Calculated properties

| Crystal | Space group | System | Functional | Result |
|---|---|---|---|---|
| Hg2ZnO3 | Cmc21 | (110) surface | r2SCAN | γ_surf 0.62 J/m2 |
| YHf5N6 (10-1) surface | C2/m | - | r2SCAN | work function φ 1.91 eV |
| MgRh2S4 | Fd-3m | - | r2SCAN | atomic volume 18.5 Å³/atom |
| MgCdSe2 | Pmn2_1 | - | r2SCAN+rVV10 | magnetic moment 0.00 μB/atom |
| Ca2Ag12Al5 (0001) surface | R-3m | - | the study of adsorption in HSE06 (starting from r2SCAN's structures) | HSE06 ΔE_ads(S) -1.912 eV |
| lithium gallate (LiGaO2) | Pna2_1 | (010)-oriented surface, atoms: as cut, against: ZnO | r2SCAN | semi-local DFT ionization potential (IP) 6.60 eV; electron affinity χ from a semilocal functional 2.63 eV |
| Hf2Zn | I4/mmm | - | r2SCAN | G 65 GPa; modulus of elasticity in tension 166 GPa |
| La3LuCu28O48 | Fm-3 | - | r2SCAN+U | enthalpy of formation -0.97 eV per atom |
| CsSnSe3 | P-1 | - | HSE06 | calculated bandgap energy 2.06 eV |
| CaGe4O9 | C2 | - | HSE06 with spin-orbit coupling | minimum direct gap minus fundamental gap from HSE06 with spin-orbit coupling 0.00 eV; decrease in the HSE06 bandgap on including SOC 0.00 eV |
| Pd13Si2 (012) surface | P-1 | - | r2SCAN | γ_surf 1.51 J/m2 |
| zircon-type LuCrO4 | - | - | r2SCANh | calculated minimum direct energy gap 1.58 eV; bandgap calculated with spin–orbit coupling (SOC) 1.27 eV; mass density 6.42 g/cm³; E_compound − E_competing phases -14 meV per atom |
| Cu5As2 | Ibam | (110) surface | r2SCAN | work function φ 5.05 eV |
| dibarium trisilicate (Ba2Si3O8) | P2_1 | point defect Zn(i) | r2SCAN, against HSE06's band edges | donor ionization energy ΔED from the conduction band edge 2.31 eV; acceptor ionisation energy (EA − EV) 5.92 eV; deepest defect transition level, from the nearer of the VBM and CBM 2.31 eV |
| Ca2Hf3O8 | C2/m | point defect V(O)^{×}, O-rich | r2SCAN | E_f 7.02 eV |
| Nb6AuIn | Pm-3 | - | r2SCAN | calculated bandgap energy 0.00 eV |